First-principles data

Task: estimate the transition-state theory on optB88-vdW//r2SCAN+rVV10 result for HfCl4 adsorbed on a full inhibitor layer of 1-octanethiol (bound by OctSH → C8H17S* + ½ H2; 6.1 per nm²) on bare Cu(111) (1.48 nm² cell, gas at 10 Pa) (remark: not checked against measurements; with estimated vibrations).
Answer: log10 of the equilibrium fractional coverage by the intact molecule, ignoring reactions (250 °C) -9.1

Task: estimate the transition-state theory on rev-vdW-DF2//r2SCAN+rVV10 result for butanethiol adsorbed on β-Si3N4(0001) surface with 6.0 Cl atoms and 6.0 NH groups per nm² (in-plane cell area 1.50 nm², pressure of the gas 10 Pa) (remark: not checked against measurements).
Answer: log10 of the equilibrium fractional coverage by the intact molecule, ignoring reactions (250 °C) -9.8

Q: What does transition-state theory on r2SCAN+rVV10 give for bis(diethylamino)silane adsorbed on a full inhibitor layer of (dimethylamino)trimethylsilane (bound by SiMe3(NMe2) + H* → SiC3H9* + C2H7N; 2.8 per nm²), less one molecule per cell, on a-SiO2 (4.1 OH/nm²) (in-plane cell area 1.45 nm², pressure of the gas 10 Pa) (remark: not checked against measurements; one patch of a glass that a learned potential made; the slab has a lower form; with estimated vibrations)?
A: The log10 of the equilibrium fractional coverage by the intact molecule, ignoring reactions (250 °C) is -8.8.

Task: estimate the transition-state theory on r2SCAN+rVV10 result for MoCl5 adsorbed on a full inhibitor layer of pyridine (bound by pyridine → C5H4N* + ½ H2; 4.7 per nm²), less one molecule per cell, on clean W(110) (in-plane cell area 1.48 nm², pressure of the gas 10 Pa) (remark: not checked against measurements; the inhibitors move aside, over an unknown barrier; with estimated vibrations).
Answer: log10 of the equilibrium fractional coverage by the intact molecule, ignoring reactions (400 °C) 0.0

Task: estimate the transition-state theory on r2SCAN+rVV10 result for tetrakis(dimethylamido)hafnium adsorbed on a full inhibitor layer of butanethiol (bound by BuSH → C4H9S* + ½ H2; 5.9 per nm²) on bare Mo(110) (1.54 nm² cell, gas at 10 Pa) (remark: not checked against measurements; with estimated vibrations).
Answer: log10 of the equilibrium fractional coverage by the intact molecule, ignoring reactions (250 °C) -10.1

Task: estimate the transition-state theory on rev-vdW-DF2//r2SCAN+rVV10 result for tricarbonyl(1,3-cyclohexadiene)ruthenium adsorbed on a full inhibitor layer of acetylacetone (enol) (bound by Hacac → C5H7O2* + ½ H2; 2.5 per nm²), less one molecule per cell, on clean Ru(0001) (in-plane cell area 1.57 nm², pressure of the gas 10 Pa) (remark: not checked against measurements; with estimated vibrations).
Answer: log10 of the equilibrium fractional coverage by the intact molecule, ignoring reactions (250 °C) 0.0

Q: What does transition-state theory on rev-vdW-DF2//r2SCAN+rVV10 give for MoF6 adsorbed on amorphous HfO2 with 6.7 OH per nm² (1.19 nm² cell, gas at 10 Pa) (remark: not checked against measurements; includes a rearrangement of the surface; one patch of a glass that a learned potential made)?
A: The log10 of the equilibrium fractional coverage by the intact molecule, ignoring reactions (250 °C) is 0.0.

Task: estimate the transition-state theory on r2SCAN+rVV10 result for MoCl5 adsorbed on a full inhibitor layer of dichlorodimethylsilane (bound by SiMe2Cl2 + H* → SiC2H6Cl* + HCl; 3.6 per nm²) on amorphous Al2O3 with 7.2 OH per nm² (1.11 nm² cell, gas at 10 Pa) (remark: not checked against measurements; one patch of a glass that a learned potential made; the slab has a lower form; with estimated vibrations).
Answer: log10 of the equilibrium fractional coverage by the intact molecule, ignoring reactions (400 °C) -9.7

Q: What does transition-state theory on rev-vdW-DF2//r2SCAN+rVV10 give for dicarbonyl(methylcyclopentadienyl)(nitrosyl)molybdenum adsorbed on O-covered TiN(111) (1 ML O in the sites the next N layer would occupy), 1/3 of the O carrying H (in-plane cell area 0.93 nm², pressure of the gas 10 Pa) (remark: not checked against measurements)?
A: The log10 of the equilibrium fractional coverage by the intact molecule, ignoring reactions (250 °C) is -7.2.